DFT results

Task: estimate the GLLB-SC result for NaNCO (R3m).
Answer: hole mass (harmonic mean over directions) 2.631 m_e

Q: What does r²SCAN+SOC give for YSc2AlN4 (I4/mmm)?
A: The hole mass (harmonic mean over directions) is 0.442 m_e.

Q: What does DFT-PBEsol give for Sc3InGa2N6 (C2/c) (remark: doubtful)?
A: The hole mass (harmonic mean over directions) is 0.472 m_e.

Q: What does r²SCAN+rVV10 give for W2Se3S (Cm) (biaxially strained by +3% in the (100) plane)?
A: The hole mass (harmonic mean over directions) is 0.681 m_e, the energy relative to the unstrained cell is 26.78 meV/atom and the mean in-plane stress, positive in tension is 6.891 GPa.

Task: estimate the DFT-PBEsol result for AgNbS3 (R3c) (uniaxial ε_[1-100] = +3.6%, ε⊥ = 0) (remark: doubtful: the gap is so narrow that the bands may be inverted).
Answer: hole mass (harmonic mean over directions) 0.804 m_e

Task: estimate the DFT-PBE result for La4Y2O9 (C2/m) (biaxially strained by -1.5% in the (001) plane).
Answer: hole mass (harmonic mean over directions) 1.671 m_e

Task: estimate the DFT (r2SCAN) result for HfWO5 (I4mm) (remark: doubtful).
Answer: hole mass (harmonic mean over directions) 1.576 m_e

Task: estimate the DFT-PBE result for Lu3AlO6 (Pm) (remark: doubtful).
Answer: hole mass (harmonic mean over directions) 1.430 m_e

Q: What does DFT (r2SCAN) give for K3NaCr2O8 (P-3m1) (+2% uniaxial strain along [0001]) (remark: doubtful)?
A: The hole mass (harmonic mean over directions) is 3.885 m_e.

Q: What does DFT-PBE give for ScAl3O6 (R3)?
A: The hole mass (harmonic mean over directions) is 1.189 m_e.

Task: estimate the DFT (LDA) result for Ba3ZrTi2O9 (Pmm2) (+3.6% biaxial strain in the (001) plane, other dimensions held) (remark: doubtful).
Answer: hole mass (harmonic mean over directions) 1.287 m_e

Q: What does mBJ give for Ga2AlPAs2 (Imm2) (+1% biaxial strain in the (001) plane, other dimensions held)?
A: The hole mass (harmonic mean over directions) is 0.273 m_e.

Task: estimate the DFT (LDA) result for PbLa2HfO6 (P21/c) (remark: doubtful).
Answer: hole mass (harmonic mean over directions) 0.919 m_e

Task: estimate the DFT (r2SCAN) result for Sc4AlN5 (Immm).
Answer: hole mass (harmonic mean over directions) 0.383 m_e, shear modulus (Hill average) 164.9 GPa, Young's modulus (Hill average) 395.7 GPa, Poisson's ratio (Hill average) 0.200 and longitudinal speed of sound in a polycrystal 10.17 km/s

Task: estimate the DFT-PBEsol result for In2Al2S5O (C2) (uniaxial ε_[100] = +2%, ε⊥ = 0).
Answer: hole mass (harmonic mean over directions) 1.075 m_e, energy relative to the unstrained cell 3.092 meV/atom and uniaxial stress, positive in tension 2.719 GPa

Task: estimate the optB88-vdW result for La2LuAlO6 (C2/m).
Answer: hole mass (harmonic mean over directions) 1.418 m_e